amorphous In-Zn mixed oxide with a molar In-to-Zn ratio of 2:1, O atom (bonded to 4 In; 3.16 Å from the defect) at an O vacancy holding one H (charge +1; as H on metal; the missing O was bonded to 3 In; nearest metals In at 2.0 Å, In at 2.3 Å, In at 2.4 Å, In at 3.1 Å and In at 3.2 Å) by r²SCAN (remark: not checked against measurements; a learned potential made the glass; the structure isn't a minimum in HSE06; without the cell's charged background, about 0.2 eV higher per unit of positive charge; with the core hole its sign may differ) => initial-state ΔBE(O 1s) vs. the O mean in the defect-free film 0.49 eV, initial-state chemical shift of the O 1s XPS binding energy from the same atom's defect-free value 0.07 eV
surface reaction SiH2Cl2* → SiH2Cl* + Cl* on silicon-terminated TaSi2(10-12) precovered with 3.9 N(CH3)2/nm², 1.53 nm² surface supercell by optB88-vdW//rev-vdW-DF2 (remark: the same calculation in rev-vdW-DF2 missed its lab check on clean surfaces' barriers; the layer rearranges into a higher form than its reference, and a lower one may exist; further bonds break past the saddle) => reverse barrier height, Eb,rev, from products at infinite separation on the surface 1.18 eV, transition-state energy relative to the gas-phase reactant 0.48 eV
surface reaction MoO2Cl2* → MoO2Cl* + Cl* over Si-terminated Mo3Si(110) with a preadsorbed Cl density of 7.4 per nm², 1.35 nm² surface supercell by harmonic transition-state theory on r2SCAN+rVV10//rev-vdW-DF2 (remark: the same calculation in rev-vdW-DF2 missed its lab check on clean surfaces' barriers; the barrier may be too high, as the path starts above the reactants' lowest state; the layer rearranges into a higher form than its reference, and a lower one may exist; the saddle is mainly another motion than the bond's breaking; may be too fast, as any rise to the separated fragments isn't counted) => log10 of the reactive uptake coefficient at 300 °C, excluding site blocking by the layer -10.2
A-lanthanum(III) oxide, Cr-on-La substitution (CrLa), spin-polarized, total moment 4 μB at charge state -1 and 5 μB at charge state -2, not the lowest-energy structure but a metastable one at charge state -1 by HSE (remark: one charge is never the lowest (negative U); the spin is unsure) => E(-/2-) - E_VBM 4.28 eV, E_CBM - E(-/2-) 0.96 eV
ordered Ga0.25Al0.75P (#215), Re-on-Ga substitution (ReGa), chemically ordered alloy by HSE (remark: a charge may not be stable) => most positive stable charge 2 e
atomic W incorporated interstitially in a-C:H ([H] = 36 at.%), averaged over the lowest-energy site in each cell by r²SCAN (remark: not checked against measurements; the glass is a bond-switching model; an electronic state is unsure) => E(+/0) - E_VBM 0.13 eV
GaN(10-10), with one NH2 on each top Ga and one H on each top N, reaction N-H* + Ti(NMe2)4 → N-Ti(NMe2)3* + HNMe2 (first ligand exchange), 0.99 nm² cell by HSE06-D3(BJ)//r2SCAN+rVV10 => post-reaction slab LUMO (vs. vacuum, any volatile product removed) -1.97 eV
BaTiO3 in the perovskite structure with 1 Zn and 2 La substituting for Ti and Ba, respectively, per 8 f.u., stress-free monoclinic cell (Cm), most stable ordering examined, a ≤ b ≤ c in pseudocubic notation, constant-strain values for one domain at 0 K by GGA-PBEsol (remark: the same calculation in r2SCAN+rVV10 missed its lab check; seems to include a switch that may be irreversible; the cell is polar, so this may be a frozen ferroelectric's response) => dielectric constant along a between fields of ±1 MV/cm 188, field-induced polarization along a at 1 MV/cm (stiffer sense) 11.44 μC cm⁻², energy-storage density W at E = 1 MV/cm (E ∥ a, stiffer sense) 4.43 J/cm³, P_ind at 1 MV/cm along the more polarizable of +a and −a 21.62 μC cm⁻², capacitive energy density at an a-axis electric field of 1 MV/cm with the softer polarity 5.13 J/cm³
amorphous ZrB2 with one Zr atom replaced by V, arithmetic mean over sites by r²SCAN (remark: not checked against measurements; a learned potential made the glass; sites were chosen for an easy hop of the host's atom) => migration barrier into a neighboring Zr vacancy 1.40 eV
In substituting for Si near the a-SiO2/a-InGaZnO4 interface, 2.1 Å deep in the a-SiO2 layer measured from interface 1, bonded to 4 O by HISS (remark: one site in one model; a metastable level in HSE06; includes a wider rearrangement of the stack; the same calculation in HSE06 missed its lab check) => (0/-1) charge transition level above the a-InGaZnO4 VBM 1.83 eV
hafnium metal (#194), migration of the F interstitial, approximately isotropic, value for the fastest direction, F2 gas at 1 bar, hypothetical dilute solid solution with no compound phases by r2SCAN+rVV10 + harmonic transition-state theory on rescaled r2SCAN geometries and vibrations (remark: not checked against measurements; beyond the dilute limit, so only a formal value) => common logarithm of the permeability coefficient in atoms per metre per second at 100 °C 51.5, common logarithm of the permeability coefficient in atoms per metre per second at 400 °C 36.6, common logarithm of the permeability coefficient in atoms per metre per second at 800 °C 29.8
MoCl5/Si0.5Ge0.5(100) adsorption system, clean p(2×2) substrate with buckled dimers, undissociated, 0.82 molecules/nm² by r2SCAN+rVV10 (remark: the gap nearly closes, so it's sensitive to the cell and method; one random arrangement of the alloy; at best metastable, as a reacted form is lower in r2SCAN+rVV10) => min. d(Mo–Ge), adsorbate Mo to surface Ge 2.67 Å, min. d(Cl–Ge), adsorbate Cl to surface Ge 2.23 Å, min. d(Cl–Si), adsorbate Cl to surface Si 2.19 Å, largest change in Mo–Cl bond distance upon adsorption 0.413 Å
gaseous GeMe3(NiPr2), name: (diisopropylamino)trimethylgermane by ωB97X-D3(BJ) => ZPVE 8.363 eV
a-In–Ga–Zn–O with cation ratio In:Ga:Zn = 1:3:6, Zn atom (bonded to 4 O at 1.96 to 1.99 Å), defect-free, melt-quenched sample 6 by HSE06 on r2SCAN geometries (remark: such values missed their lab check; a learned potential made the glass) => C_Q(⁶⁷Zn) 23.3 MHz
GaMe3 adsorbed on bare tetragonal W2N(001), of the β-Mo2N type, undissociated, 0.68 molecules/nm² by r2SCAN+rVV10 (remark: the surface is metastable, as it has a lower form; at best metastable, as a reacted form is lower in r2SCAN+rVV10) => Bader net charge on the adsorbed molecule or its fragments -0.06 e, change in surface work function due to the adsorbate -0.51 eV
MgO (Fm-3m), Ti on Mg's site next to interstitial H, charge +1, C3v symmetry, local vibrational mode: the 2nd highest of 2, 2-fold degenerate by RPBE at r2SCAN's lattice => ω_harm 1476 cm-1
formation of SiH2N(CH3)2* and H* from SiH3N(CH3)2* on the Co/Si-terminated CoSi(100) slab with PF3 preadsorbed at a surface density of 4.3 nm⁻², 1.17 nm² surface supercell by r2SCAN+rVV10//rev-vdW-DF2 (remark: the same calculation in rev-vdW-DF2 missed its lab check on clean surfaces' barriers; the slab's lower magnetic state isn't used) => transition-state energy relative to the gas-phase reactant -1.32 eV, transition-state energy relative to that on the clean surface, both referenced to the gas phase 0.94 eV
clean W(110), band of the W-O stretch of O bonded to C and W (mixed with the symmetric W-C stretch of C bonded to O, Ru and two W; one mode per cell) at the reacting site after the step Ru(dmbd)(CO)3 → Ru(dmbd)(CO)2* + CO* (dmbd = 2,3-dimethylbutadiene), 1.1 nm² supercell by r2SCAN+rVV10 (remark: the product may have lower forms) => average length of the bonds undergoing the stretching vibration 2.121 Å, Cartesian interatomic force constant along the bond 6.3 eV/Å², relative contribution of the named vibration to the band 52 %
the reaction Ru(acac)2(CO)2* + O* → Ru(acac)(CO)2* + CH3C(O)2CHC(CH3)O* on Ru(10-15) precovered with 5.9 O per nm², 1.69 nm² cell, acac: acetylacetonate by optB88-vdW//rev-vdW-DF2 (remark: the same calculation in rev-vdW-DF2 missed its lab check on clean surfaces' barriers; the layer rearranges into a higher form than its reference, and a lower one may exist; the barrier may be too high, as the path starts above the reactants' lowest state; the saddle has no imaginary mode on a rigid slab; the search may have missed a lower arrangement of the layer; DFT didn't follow the whole path) => transition-state energy relative to the separately adsorbed reactants 2.23 eV
bare zinc-blende ZnS(110), C atom (bonded to H and 2 C; one of 3 alike) of intact adsorbed pyridine, coverage 0.82 per nm² by r2SCAN on r2SCAN+rVV10 geometries => C Bader charge (ground state) 0.03 e, range of initial-state C 1s core-level shifts among like atoms (max − min) 0.31 eV
AlN(10-10) (clean surface), etch step CF4(g) → CF2 (on 1 N) + 2 F (each on 1 Al), with the surface's Al-N formed, and Al-N parted (CF4 breaking its C-F bond), 0.93 nm² supercell by r2SCAN+rVV10 (remark: crowded by its periodic images) => calculated energy gap Eg of the thin slab with its surface states prior to the reaction 3.12 eV, calculated energy gap Eg of the thin slab with its surface states at the transition state 0.38 eV, calculated electronic gap of the thin slab model with surface-bound products, counting surface states 3.21 eV
the gas-phase insertion Sn(CH3)4 + SiHCl → Sn(SiHClCH3)(CH3)3 by PW6B95-D3(BJ)//ωB97X-D3(BJ) => enthalpy of reaction at 298 K -232.8 kJ/mol
amorphous In-Ga-Zn oxide (In:Ga:Zn = 1:1:2), O atom (of a hydroxyl; neighbours Zn at 1.99 Å (which has 4 O), In at 2.27 Å (6 O), In at 2.36 Å (6 O); H at 0.967 Å; 0.97 Å from the defect) at interstitial H (charge +1; as a hydroxyl; nearest metals Zn at 2.4 Å, In at 2.6 Å, In at 2.7 Å, Zn at 2.9 Å and Zn at 3.0 Å) by LAK with a full core hole on r2SCAN geometries (remark: such values missed their lab check; a learned potential made the glass) => chemical shift of the O K absorption edge onset vs. the same atom with the defect absent 2.03 eV, E_centroid(with defect) − E_centroid(without defect) for the same atom's O K-edge absorption 0.66 eV
SiO2(101) (α-cristobalite, 4.9 single silanols/nm²), band of the O-H stretch of OH bonded to Hf (the highest in wavenumber of 3 such; one mode per cell) at the reacting site before the step Hf-O-H* + ZnEt2 → Hf-O-ZnEt* + C2H6 (earlier: HfCl4 binds at O-H and loses Cl as HCl, then H2O replaces the grafted group's Cl with OH, releasing HCl (three times)), 1.6 nm² supercell by GGA-PBEsol => average length of the bonds undergoing the stretching vibration 0.964 Å